With r2SCAN, we obtain for an N vacancy near the interface of SiO2 on Si3N4 (model 2) (site in the amorphous Si3N4 film, 6.3 Å off interface 2, CN = 3 (Si)) (remark: one site in one model; the glass itself may hold the carrier; the defect moves or rebonds away from this site; not converged with the cell's size; the same calculation in HSE06 missed its lab check) a transition level above valence band of amorphous Si3N4 (-1/-3) of 3.38 eV.